{"compound": "amorphous mixed oxide of indium, gallium and zinc in the atomic proportions 3:1:1", "system": "In atom (neighbours O at 2.05, 2.12, 2.13, 2.15 and 2.35 Å; nearest metal In at 3.10 Å; 2.44 Å from the defect) at interstitial H (charge +1; as a hydroxyl; nearest metals In at 2.4 Å, In at 2.8 Å, Zn at 2.8 Å, In at 2.8 Å and In at 2.9 Å)", "method": "LAK on r2SCAN geometries", "remark": "such values missed their lab check, which had only other elements; a learned potential made the glass", "¹¹⁵In C_Q [MHz]": -187, "asymmetry parameter of the nuclear quadrupole interaction": 0.38}
{"compound": "amorphous Ga-Zn mixed oxide with a molar Ga-to-Zn ratio of 5:1", "system": "O atom (bonded to 3 Ga and 1 Zn; 2.75 Å from the defect) at an O vacancy (charge +2; the missing O was bonded to 2 Ga and 2 Zn; nearest metals Ga at 2.2 Å, Ga at 2.4 Å, Zn at 2.5 Å, Zn at 2.7 Å and Ga at 3.0 Å)", "method": "r²SCAN", "remark": "such values missed their lab check; a learned potential made the glass; includes a lasting rearrangement of the glass; the sign means little, as η is near 1", "¹⁷O NMR quadrupolar coupling parameter C_Q [MHz]": 1.27, "asymmetry parameter of the nuclear quadrupole interaction": 0.97}
{"compound": "clean Ru(0001)", "system": "bis(diethylamino)silane adsorbed, 1.57 nm² cell", "method": "r2SCAN+rVV10", "Δμ_z of the cell on adsorption, with z along the outward normal and positive meaning positive end outward [e Å]": 0.85, "change in work function upon adsorption [eV]": -0.98, "zero-point vibrational energy correction to E_ads [eV]": -0.12, "adsorption entropy from harmonic vibrational frequencies at 250 °C and 1 bar [J/(mol K)]": -217}
{"compound": "decomposition of adsorbed CHCH2CCCH to adsorbed CH2CCCH and adsorbed CH on the Rh(211) surface", "method": "rev-vdW-DF2", "remark": "not checked against measurements", "ΔE_r (each adsorbed species calculated separately) [eV]": -0.58}
{"compound": "first transition state in the aqueous cleavage of the Si-N bond of SiH3-NHSiH3 (a cluster model of hydrogen-rich nitride or polysilazane) by HF", "system": "3 further explicit waters, etchant at 1 mol/L, associative path; at this point: Si-F forms", "method": "ωB97M-V/SMD//B3LYP-D4", "Wiberg bond index of the Si–N bond to the leaving group": 0.64, "IAO charge on the central Si atom [e]": 0.93, "leaving N atom charge (IAO) [e]": -0.95, "Wiberg bond order (WBO) of the forming silicon–fluorine bond": 0.11}
{"compound": "monoclinic indium gallium zinc oxide", "space_group": "P2/m", "system": "interstitial nitrogen, Ga and Zn ordered in rows, charge 0, C1 but nearly Cs symmetry, atom: the defect's N, with 1 O, 1 Ga and 1 In as neighbours", "method": "r²SCAN", "on-site force constant along the stiffest axis (all other atoms fixed) [eV/Å²]": 39.4, "intermediate principal value of the onsite force-constant tensor Φ_ii (all other atoms clamped) [eV/Å²]": 25.7, "on-site IFC (softest axis, other atoms fixed) [eV/Å²]": 3.89}
{"compound": "a-SiO2", "system": "reaction Si-O + H2O → Si-OH + H-O of one molecule with one Si-O bond, at one 1.61 Å bond picked for a low transition state, with the attacked Si bonded to 4 O, and the leaving O to 2 Si at an angle of 132° to the bond, at the transition state", "method": "r2SCAN+rVV10", "remark": "a learned potential made the glass; a higher saddle may lie on the way", "imaginary frequency ν‡ with the rest of the glass network frozen [cm⁻¹]": 1000, "r(Si_attacked–O_leaving) [Å]": 1.91, "distance of the molecule's oxygen atom from the attacked silicon atom [Å]": 1.75, "O–H distance (O from the molecule, H the transferred atom) [Å]": 1.17, "leaving O–transferred H separation [Å]": 1.27}
{"compound": "As dangling bond with three Ga back bonds close to the interface of HfO2 on (110) GaAs", "system": "1.2 Å into the GaAs from interface 2, the lower (110) face of GaAs against HfO2, total charge +1, reaction: among the atoms of As-H + H on an anion, a step that breaks As-H and O-H and forms As-H and As-H", "method": "r²SCAN", "remark": "one path at one site in one model; a more direct path may be much lower; not checked against measurements", "ΔE‡ (forward) [eV]": 1.41}